Simulation summary

- BaCa2GeF2 [P-3m1]: r2SCAN meta-GGA volumetric mass density 3.53 g cm⁻³, E_coh 4.37 eV atom⁻¹
- PtSrSb [#187]: linear response in PBEsol λe-ph 0.55